First-principles data

At the DD-r²SCANH level, spinel Ni2GeO4 (under 5 GPa) shows a largest atomic spin magnetic moment of 1.712 μB and a median photon energy of the optical transitions of 10.50 eV. Experimentally, Ni2GeO4 (spinel, Fd-3m) at ambient pressure has an ordered moment of 2.2 μB (for Ni, neutron diffraction).
At the LDA (VWN) level, FePd3 [Pmmn] (+−+− spin arrangement) shows a largest atomic spin magnetic moment of 3.178 μB and an energy relative to the FM-initialized state of 145.7 meV per Fe atom. In experiments on FePd3 (Cu3Au type, Pm-3m), the ordered moment is 2.86 μB (for Fe).
According to rSCAN, Sr2CrNbO6 [Fm-3m] (spins ferromagnetic) has a largest atomic spin magnetic moment of 2.630 μB.
At the PBEsol+U level, Lu2NiO4 [Fmmm] shows a largest atomic spin magnetic moment of 1.677 μB.